Computed values

Within HSE06, Al on La's site next to Y on La's site in hexagonal La2O3 (space group P-3m1) (charge -1, spin 1/2, about Cs symmetry, nucleus: La with 7 O at 2.36 to 2.72 Å, 6.96 Å from the atom with the most spin) (remark: the isotropic part lacks core polarization) is found to have a principal ¹³⁹La hyperfine value (smallest in size) of 11.7 MHz, a principal ¹³⁹La hyperfine value (middle in size) of 12.5 MHz and a principal ¹³⁹La hyperfine value (largest in size) of 12.6 MHz.
La on Hf's site next to P on Si's site in HfSiO4 (space group I41/amd) (charge +1, spin 1/2, about C2v symmetry, nucleus: La with 8 O at 2.29 to 2.49 Å, part of the defect, 2.43 Å from the atom with the most spin) was studied in HSE06 (remark: the isotropic part lacks core polarization), where its principal ¹³⁹La hyperfine value (smallest in size) equals 134 MHz, its principal ¹³⁹La hyperfine value (middle in size) equals -174 MHz and its principal ¹³⁹La hyperfine value (largest in size) equals -180 MHz.